Crystal; Space group; Method; Ratio of absorption cross-section to particle volume for a small sphere suspended in water at wavelengths of 400 to 700 nm [μm²/μm³]; Ratio of absorption cross-section to particle volume for a small sphere suspended in water at wavelengths of 700 to 1350 nm [μm²/μm³]
Y2ZnSnGe; Pmmn, no. 59; r2SCAN meta-GGA; 17; 4.8